We ran PET-OMat-S (machine-learned potential) on a neutral As-on-Ga antisite (4-fold site) in GaAlNAs in P3m1 (32-atom cell, from the pure elements) and found that its formation energy is 1.16 eV.

We ran DFT (PBEsol) on a neutral hydrogen-site vacancy in Ba2H3NO6 in P-62m, #189 (supercell of 24 atoms) and found that its calculated widest gap near the Fermi level is 2.025 eV and its calculated gap between filled and empty levels is 0.374 eV.

We ran DFT (r2SCAN) on a HfTiSi2(010) slab in P2_1/m, #11 (3.7 Å thick layer) and found that its density of states within about 0.2 eV of the Fermi level is 0.590 states/eV per atom.

When a nanosheet of SnGeSe2 in P2_1/m, #11 (thickness of 2 layers) is calculated with SCAN, the electron affinity is 4.04 eV.

We ran MACE-MPA-0 (machine-learned potential) on Co2CSe in Pmn21 and found that its formation energy is 0.20 eV per atom.

We ran PBE+D3(BJ) on the (11-20) surface of AgBiAsI in R3m (10.4 Å film) (remark: doubtful: the cells may differ in a second way, such as a distortion that only some of them made, so their differences needn't come from the stated change) and found that its ionization potential is 5.12 eV.

When the (11-20) surface of MgHgSe2 in P3m1 (4.3 Å film) is calculated with WC, the ionization potential is 6.06 eV.

When a theta-Al2O3(110) slab (5.7 Å thick layer) is calculated with PBE+D3(BJ) (remark: doubtful: it includes the strain energy of another functional's geometry), the surface energy is 1.86 J/m². As measured, Al2O3 (phase not stated) has a mean surface energy of 0.905 J/m² (face).

When an arsenic-on-sulfur substitution in MoSSe in R3m, #160 (biaxially strained by -3% in the ordered crystal's own (0001) plane, 1 out of 12) is calculated with r2SCAN+D3(BJ)-ATM, the substitution energy is 2.35 eV.

We ran HSE06@PBE on a CsICl2(10-10) slab in R-3m, #166 (7.2 Å thick layer) and found that its electron affinity is 3.35 eV.

When Al4AsPSb2 in Cm, #8 is calculated with revPBE+D3, the calculated band gap is 1.00 eV.

We ran DFT (r2SCAN) on an Au2O3(010) slab in Fdd2, #43 (9.6 Å thick layer) and found that its surface energy is 1.42 J/m².